Crystal	Space group	System	Method	Remark	Result
tantalum hemicarbide	P-3m1	interstitial B atom (B(i)), lowest-energy site, α-rhombohedral B reference	r2SCAN+rVV10 on rescaled r2SCAN geometries	not checked against measurements	solution energy (without zero-point energy) 0.29 eV
extra Y atom in hydrogenated amorphous silicon carbide (SiC:H) with 42% H	-	net charge 0, mean of per-cell minimum-energy sites	DD-PBE0 on r2SCAN geometries	not checked against measurements; the glass is a bond-switching model; charge or spin leaves the guest in some cells	solution energy (against a free Y atom) -3.06 eV
IrSi	Pnma	interstitial P, most stable site, P taken from P2 gas	r2SCAN+rVV10 on rescaled r2SCAN geometries	not checked against measurements; the lowest interstitial has a host atom off its site, which may take a high barrier to reach; in the undisturbed crystal it would dissolve less, bind to vacancies more strongly and perhaps move faster	solution energy (without zero-point energy) 0.86 eV; solution energy (with zero-point energy from r2SCAN) 0.91 eV
titanium silicocarbide	P6_3/mmc	Fe substituting for Si (FeSi)	PBEsol on r2SCAN geometries	not checked against measurements	solution energy (against bulk Fe and bulk Si) 1.86 eV